DFT results

A Se_Sb⁰ center (site 3 of 4) in a sheet of Bi2Sb4SeTe8 (calculated in a cell of 30 atoms) was studied in PBEsol (remark: doubtful), where its workfunction equals 4.8 eV.
Within mTASK, BaSnS3 (C2/m) is found to have an effective mass of electrons of 0.64 m₀.
A Ga_Al⁰ center (site 2 of 3) in ordered Sc0.125Ga0.5Al0.375N (Cm) (pure-element reservoirs, 32-atom supercell) was studied in PBEsol, where its E_form equals 1.8 eV.
An Au_Mg center in ordered Cs0.5Rb0.5MgBi (P4mm) (1 out of 8) was studied in LDA (remark: doubtful: it includes the strain energy of another functional's geometry), where its substitution energy equals 1.2 eV.
Within MACE-MPA-0 (machine-learned potential), a neutral Hf interstitial in Hf5Ga2N3 (R-3m) (40-atom cell, from the pure elements) is found to have an E_form of 1.3 eV.
Within r2SCAN, a neutral Ga vacancy (site 7 of 7) in Ga7P2Sb5 (Cm) (42-atom cell) is found to have a theoretical HOMO-LUMO energy gap ΔEHL of 0.000 eV.
A Vac_Se⁰ center (site 1 of 5) in ordered TaMoS1.5Se2.5 (P3m1) (calculated in a cell of 48 atoms) was studied in r2SCAN+SOC, where its density of states within about 0.4 eV of the Fermi energy equals 0.394 states/eV per atom.
A Mg_Zn center in ordered Hg0.5Zn0.5Se0.75Te0.25 (P-4m2) (1 out of 8) was studied in HSE06, where its theoretical largest spacing between adjacent energy levels near the Fermi level equals 0.610 eV and its theoretical HOMO-LUMO energy gap ΔEHL equals 0.610 eV.
Within SOGGA, a Vac_Ti⁰ center in Ti2CdC MAX phase (calculated in a cell of 32 atoms) is found to have a density of states within about 0.4 eV of the Fermi energy of 0.702 states/eV per atom.
the PdNiAu6 (100) surface (I4/mmm) (film 10.1 angstroms in thickness) was studied in SevenNet-l3i5 (machine-learned potential), where its E_surf equals 0.9 J/m2.
the AgCuIn2Bi2 (110) surface (F222) (film 7.2 angstroms in thickness) was studied in r2SCAN, where its average nearest-neighbour interatomic distance equals 2.759 Å, its distance between the top and bottom atomic planes of the slab equals 7.338 Å and its shortest interatomic distance d_min equals 2.676 Å.
Within r2SCAN, Nb substituting for Ta (site 3 of 3) in VTaC2 (P3) (1 in 9) is found to have a substitution energy of 0.1 eV.